Simulation summary

PBE+D3(BJ) run on SnPtS2Se2 (space group Pm), +1.5% biaxial strain in the (001) plane finished: E(ε) − E(0) = 4.073 meV atom⁻¹, average in-plane normal stress (+ tensile, − compressive) = 1.967 GPa
PET-OMAD-S (machine-learned potential) run on In3AlAs4 (space group Cm), -1% biaxial strain in the (001) plane finished: E(ε) − E(0) = 1.474 meV atom⁻¹, average in-plane normal stress (+ tensile, − compressive) = -0.899 GPa
GFN1-xTB (tight binding) run on Ga3AlN4 (space group R-3m), +1.5% biaxial strain in the (0001) plane, other dimensions held finished: E(ε) − E(0) = 4.191 meV atom⁻¹, average in-plane normal stress (+ tensile, − compressive) = 3.993 GPa
EAM (force field) run on TiFe3Co2 (space group Cmmm), -3% biaxial strain in the (010) plane, other dimensions held finished: E(ε) − E(0) = 30.44 meV atom⁻¹, average in-plane normal stress (+ tensile, − compressive) = -14.51 GPa
PET-OMat-S (machine-learned potential) run on NbSi2C3 (space group I-4m2, tetragonal), -3% strain applied along the [001] axis finished: E(ε) − E(0) = 7.467 meV atom⁻¹, uniaxial tensile stress (negative in compression) = -6.585 GPa
PET-OMat-S (machine-learned potential) run on Cd2SSe (space group P-4m2, tetragonal), +3% isotropic strain within the (001) plane finished: E(ε) − E(0) = 6.721 meV atom⁻¹, average in-plane normal stress (+ tensile, − compressive) = 1.295 GPa
revPBE+D3(BJ) run on antifluorite Li2S (space group Fm-3m, cubic), +3.6% biaxial strain parallel to (110), zero out-of-plane strain finished: E(ε) − E(0) = 12.76 meV atom⁻¹, average in-plane normal stress (+ tensile, − compressive) = 3.788 GPa
GFN1-xTB (tight binding) run on Ga8P7Sb (space group Cm, monoclinic), uniaxial strain ∥ [010]: +4.5%, transverse dimensions constant finished: E(ε) − E(0) = 15.79 meV atom⁻¹, uniaxial tensile stress (negative in compression) = 4.606 GPa
GFN1-xTB (tight binding) run on hexagonal diamond Sn (space group P6_3/mmc, hexagonal), -3% isotropic strain within the (11-20) plane finished: E(ε) − E(0) = 16.98 meV atom⁻¹, average in-plane normal stress (+ tensile, − compressive) = -2.461 GPa
PET-OMat-S (machine-learned potential) run on HfZr3Si4 (space group Pm), +3.6% shear strain between [100] and [010] finished: E(ε) − E(0) = 5.023 meV atom⁻¹, shear stress = 2.568 GPa
PET-OMat-S (machine-learned potential) run on MnTiSr2O6 (space group P4/mmm, tetragonal), +1.2% strain applied along the [110] axis (remark: not the ground state) finished: E(ε) − E(0) = 1.334 meV atom⁻¹, uniaxial tensile stress (negative in compression) = 2.917 GPa
MACE-MPA-0 (machine-learned potential) run on InGaTe2 (space group I222), +1.6% biaxial strain in the (001) plane finished: E(ε) − E(0) = 2.301 meV atom⁻¹, average in-plane normal stress (+ tensile, − compressive) = 0.732 GPa
rev-vdW-DF2 run on PbZnO2 (space group P4mm), -1.2% uniaxial strain along [110] finished: E(ε) − E(0) = 1.257 meV atom⁻¹, uniaxial tensile stress (negative in compression) = -2.028 GPa
rigid-ion Morse (force field) run on B-type Sc2O3 (space group C2/m, monoclinic), +3% strain applied along the [001] axis finished: E(ε) − E(0) = 9.840 meV atom⁻¹, uniaxial tensile stress (negative in compression) = 4.349 GPa
PBE run on cubic SrTiO3 (space group Pm-3m), +1.6% biaxial strain in the (001) plane finished: E(ε) − E(0) = 6.168 meV atom⁻¹, average in-plane normal stress (+ tensile, − compressive) = 5.144 GPa
SevenNet-0 (machine-learned potential) run on VTi2HfS8 (space group Pmmm, orthorhombic), +2% biaxial strain parallel to (100), zero out-of-plane strain finished: E(ε) − E(0) = 7.657 meV atom⁻¹, average in-plane normal stress (+ tensile, − compressive) = 2.873 GPa
MEAM (force field) run on Mn2CoNi (space group Pmmm), +2% biaxial strain in the (001) plane, other dimensions held finished: E(ε) − E(0) = 10.46 meV atom⁻¹, average in-plane normal stress (+ tensile, − compressive) = 6.910 GPa
PBEsol run on KBSi2O6 (space group P212121), +3% uniaxial strain along [001] finished: E(ε) − E(0) = 4.777 meV atom⁻¹, uniaxial tensile stress (negative in compression) = 4.191 GPa
SevenNet-0 (machine-learned potential) run on Al3P2As (space group P3m1, trigonal), +1.5% strain applied along the [0001] axis finished: E(ε) − E(0) = 1.771 meV atom⁻¹, uniaxial tensile stress (negative in compression) = 1.754 GPa
PBEsol run on RuAl2 (space group I4/mmm), +2% uniaxial strain along [100], other dimensions held finished: E(ε) − E(0) = 4.693 meV atom⁻¹, uniaxial tensile stress (negative in compression) = 5.676 GPa
EAM (force field) run on PbTi3 (space group P6_3/mmc, hexagonal), +1.2% isotropic strain within the (0001) plane finished: E(ε) − E(0) = 1.596 meV atom⁻¹, average in-plane normal stress (+ tensile, − compressive) = 0.931 GPa
PBE run on In2TeS (space group Ima2, orthorhombic), +4.5% [100]/[010] shear strain finished: E(ε) − E(0) = 1.829 meV atom⁻¹, shear stress = 0.425 GPa
PBEsol run on Zr2PbBaO6 (space group Pmm2, orthorhombic), -1.5% isotropic strain within the (100) plane finished: E(ε) − E(0) = 6.553 meV atom⁻¹, average in-plane normal stress (+ tensile, − compressive) = -4.834 GPa
LAK run on 4H-SiC, uniaxial strain ∥ [11-20]: +2%, transverse dimensions constant finished: E(ε) − E(0) = 6.545 meV atom⁻¹, uniaxial tensile stress (negative in compression) = 10.03 GPa
PBE run on PdPtSi2 (space group Pmc2_1, orthorhombic), +3.6% biaxial strain parallel to (010), zero out-of-plane strain (remark: doubtful) finished: E(ε) − E(0) = 38.48 meV atom⁻¹
PBE run on Cd3F2Br2Cl2 (space group Fmmm, orthorhombic), -1% strain applied along the [001] axis finished: E(ε) − E(0) = 0.353 meV atom⁻¹, uniaxial tensile stress (negative in compression) = -0.324 GPa
r2SCAN run on GaInSc2Se6 (space group R3, rhombohedral), +3% isotropic strain within the (0001) plane finished: E(ε) − E(0) = 15.54 meV atom⁻¹, average in-plane normal stress (+ tensile, − compressive) = 3.384 GPa
GFN1-xTB (tight binding) run on Pb5Se2Te3 (space group C2/m, monoclinic), +1% isotropic strain within the (001) plane finished: E(ε) − E(0) = 3.304 meV atom⁻¹, average in-plane normal stress (+ tensile, − compressive) = 1.832 GPa
PET-OMat-S+D3(BJ) (machine-learned potential) run on InI (space group Cmcm, orthorhombic), uniaxial strain ∥ [010]: +1.6%, transverse dimensions constant finished: E(ε) − E(0) = 0.966 meV atom⁻¹, uniaxial tensile stress (negative in compression) = 0.515 GPa
PBE run on ReVSe2S2, 2D sheet, uniaxial strain εyy = -0.5%, y in-plane and ⊥ shortest lattice vector finished: E(ε) − E(0) = 0.287 meV atom⁻¹, in-plane uniaxial stress (+ tensile, − compressive) = -0.551 N/m
PET-MAD-S 1.6 (machine-learned potential) run on Bi2Mg2Ca (space group P-3m1, trigonal), uniaxial strain ∥ [0001]: +3%, transverse dimensions constant finished: E(ε) − E(0) = 5.154 meV atom⁻¹, uniaxial tensile stress (negative in compression) = 1.776 GPa
PBE run on HfO2 (space group P4_2/nmc, tetragonal), +1.5% isotropic strain within the (001) plane finished: E(ε) − E(0) = 8.531 meV atom⁻¹, average in-plane normal stress (+ tensile, − compressive) = 8.127 GPa